We ran r2SCAN on NaBeAs (P63/mmc) and found that its shear elastic modulus is 38 GPa and its elastic modulus (E) is 89 GPa.

We ran r2SCAN on tetragonal BaCdGeS4 (#82) and found that its shear elastic modulus is 17 GPa and its elastic modulus (E) is 44 GPa.

We ran r2SCAN on tetragonal LiGdCl4 (#88) and found that its shear elastic modulus is 13 GPa and its elastic modulus (E) is 35 GPa.

When stannite-type Cu2ZnSnSe4 is calculated with r2SCAN+rVV10, the shear elastic modulus is 26 GPa and the elastic modulus (E) is 70 GPa.

When cubic MgRh3B (#221) is calculated with r2SCAN, the shear elastic modulus is 105 GPa and the elastic modulus (E) is 267 GPa.

When orthorhombic LiAlO2 (#66) is calculated with r2SCAN, the shear elastic modulus is 136.7 GPa and the elastic modulus (E) is 324 GPa.

We ran r2SCAN on rhombohedral Th2BeSiC (#160) (spin-restricted) and found that its shear elastic modulus is 86 GPa and its elastic modulus (E) is 210 GPa.

We ran r2SCAN+rVV10 on cubic BaPtSi (#198) and found that its shear elastic modulus is 32 GPa and its elastic modulus (E) is 85 GPa.

We ran r2SCAN on LaRu2Ge2 (I4/mmm) and found that its shear elastic modulus is 66 GPa and its elastic modulus (E) is 168 GPa.

When CsPt2Ga2 (I4/mmm) is calculated with r2SCAN, the shear elastic modulus is 6 GPa and the elastic modulus (E) is 16 GPa.

We ran PBE on orthorhombic HoWB4 (#65) and found that its shear elastic modulus is 195.9 GPa and its elastic modulus (E) is 456 GPa.

We ran r2SCAN on trigonal MgAl2Ge2 (#164) and found that its shear elastic modulus is 40 GPa and its elastic modulus (E) is 100 GPa.

When orthorhombic BaBiO2I (#63) is calculated with r2SCAN+rVV10, the shear elastic modulus is 21 GPa and the elastic modulus (E) is 54 GPa.

When rhombohedral TiW2Re2C4 (#166) (spin-restricted) is calculated with r2SCAN, the shear elastic modulus is 234 GPa and the elastic modulus (E) is 579 GPa.

When β-LiAl is calculated with PBE, the shear elastic modulus is 33 GPa and the elastic modulus (E) is 81 GPa.

When orthorhombic BiReO4 (#63) is calculated with r2SCAN+rVV10, the shear elastic modulus is 70 GPa and the elastic modulus (E) is 181 GPa.

We ran r2SCAN on NiZnGe (Cmce) and found that its shear elastic modulus is 35 GPa and its elastic modulus (E) is 94 GPa.

We ran r2SCAN on rhombohedral ScCr2Be6 (#166) and found that its shear elastic modulus is 123 GPa and its elastic modulus (E) is 269 GPa.

When TaCoB (Pnma) (no spin) is calculated with r2SCAN, the shear elastic modulus is 179 GPa and the elastic modulus (E) is 449 GPa.

When orthorhombic MoIrSi (#62) (spin-restricted) is calculated with r2SCAN, the shear elastic modulus is 102 GPa and the elastic modulus (E) is 272 GPa.

When orthorhombic SiP2ON4 (#55) is calculated with r2SCAN, the shear elastic modulus is 154 GPa and the elastic modulus (E) is 373 GPa.

We ran r2SCAN on cubic Cs2RbBiF6 (#225) and found that its shear elastic modulus is 7 GPa and its elastic modulus (E) is 19 GPa.

When B2 ScCu (Pm-3m) is calculated with r2SCAN, the shear elastic modulus is 45 GPa and the elastic modulus (E) is 116 GPa.

We ran r2SCAN on tetragonal Zr4Sb2H (#139) and found that its shear elastic modulus is 36 GPa and its elastic modulus (E) is 99 GPa.

We ran r2SCAN on GdBi2O4Br (P4/mmm) and found that its shear elastic modulus is 40 GPa and its elastic modulus (E) is 101 GPa.

When orthorhombic BaNdB8 (#65) is calculated with PBE, the shear elastic modulus is 131 GPa and the elastic modulus (E) is 304 GPa.

When ScOsB2 (Pnma) is calculated with r2SCAN, the shear elastic modulus is 139 GPa and the elastic modulus (E) is 350 GPa.

We ran r2SCAN+U on beta-Ni2P2O7 and found that its shear elastic modulus is 68 GPa and its elastic modulus (E) is 178 GPa.

We ran r2SCAN+rVV10 on triclinic Li2Si5B50O18 (#1) and found that its shear elastic modulus is 92 GPa and its elastic modulus (E) is 221 GPa.

We ran r2SCAN on TiTaN2 (R-3m) and found that its shear elastic modulus is 165 GPa and its elastic modulus (E) is 422 GPa.

When orthorhombic Cu2GaSiPS3 (#31) is calculated with r2SCAN, the shear elastic modulus is 42 GPa and the elastic modulus (E) is 109 GPa.

We ran r2SCAN+U on monoclinic FeNbO4 (#12) and found that its shear elastic modulus is 61 GPa and its elastic modulus (E) is 165 GPa.